Crystal; Space group; Case; Theory; Remark; Result
PtPdNi2Si2; P4mm; neutral Ni-on-Pt antisite, 24-atom cell; rVV10; -; electronic DOS in a window of about ±0.4 eV centered on the Fermi energy 0.214 states/eV per atom
Cu2HPS4; P1, triclinic; -; PET-OMat-S (machine-learned potential); -; formation energy from the elements -0.23 eV per atom
Cr3Si-type Nb3Si; -; Pd_Nb, 1 out of 24; vdW-DF3-opt1; -; electronic DOS in a window of about ±0.4 eV centered on the Fermi energy 0.898 states/eV per atom
Ti2GaC MAX phase; -; Mg_Ti, 1 out of 16; HSE06 hybrid DFT; -; substitution energy E_sub 2.65 eV
SrAgZn2In; Imm2, orthorhombic; (100) face, film thickness 6.5 Å; GGA-PBEsol; -; electronic DOS in a window of about ±0.2 eV centered on the Fermi energy 0.576 states/eV per atom
AgAlSiTe4; I-4; neutral Al vacancy, 35-atom cell; r2SCAN+D3(BJ)-ATM; -; "calculated largest gap near EF 0.436 eV; calculated energy gap between occupied and unoccupied states 0.000 eV"
CaRuO4; I41/amd, tetragonal; -; DFT-LDA; -; largest atomic spin magnetic moment 0.912 μB
ZrCuGa; F-43m, cubic; (110) face, film thickness 8.4 Å; GGA-PBEsol; -; electronic DOS in a window of about ±0.2 eV centered on the Fermi energy 0.648 states/eV per atom
CaHgSn; P63mc, hexagonal; (10-10) face, film thickness 8.3 Å; r2SCAN+SOC; doubtful: it includes the strain energy of another functional's geometry; specific surface energy 0.99 J/m2
AgInSn; F-43m, cubic; -; r2SCAN meta-GGA; -; mean atomic volume 24.7 Å³ per atom
TiPd9Te2; P4/mmm; neutral Te vacancy, 24-atom cell, from the pure elements; GGA-PBEsol; -; formation enthalpy 1.85 eV
Ta3Co8Sn; R3m; -; GGA-PBEsol; -; magnetization M 0.21 μB per atom
In2PSb; I-42d, tetragonal; (110) face, film thickness 8.8 Å; GGA-PBEsol; -; ionization energy 4.90 eV
Cd5ZnSTe5; Pmm2; neutral Te vacancy (site 2 of 5), 24-atom cell, from the pure elements; r2SCAN+rVV10; doubtful: it includes the strain energy of another functional's geometry; formation enthalpy 2.98 eV
Mg2Y3Ag; P4/mmm, tetragonal; neutral V_Ag, pure-element reservoirs, 24-atom supercell; vdW-DF3-opt2; doubtful: it includes the strain energy of another functional's geometry; formation enthalpy 1.68 eV
UHg2; P6/mmm, hexagonal; (10-10) face, film thickness 13.2 Å; r2SCAN meta-GGA; -; magnetization M 1.25 μB per atom